DFT results

With DFT (PBEsol), we obtain for C diffusion along the Σ19 (331)[1-10] symmetric tilt grain boundary in fcc Cu (remark: the same calculation in r2SCAN missed its lab check) an Em of interstitial C along [1-10] of 0.41 eV and an Em of interstitial C along [11-6] of 1.59 eV.

Calculations on C diffusion along the coincidence interface of Mo(110) with N-terminated wurtzite AlN(000-1) (near-coincidence 6:5 cell, rotated through 19.5°, AlN layer under 1.4% and -0.6% in-plane strain) with RPBE (remark: the same calculation in r2SCAN missed its lab check; an idealized interface; some host atoms leave their sites in the lowest form) yield an Em of interstitial C along [-111] of 1.82 eV and an Em of interstitial C along [1-12] of 1.82 eV.

With RPBE, we obtain for C migration along the Ti-terminated Cu(111)/TiN(111) coincidence interface (near-coincidence 4:3 cell, rotated through 30°, TiN layer under -2.4% and -2.4% in-plane strain) (remark: the same calculation in r2SCAN missed its lab check; an idealized interface) an Em of interstitial C along [-101] of 0.84 eV and an Em of interstitial C along [1-21] of 0.84 eV.

With r2SCAN meta-GGA, we obtain for diffusive transport of carbon in the bulk of ruthenium (remark: this method missed its lab check) a ΔEm, C interstitial of 1.46 eV.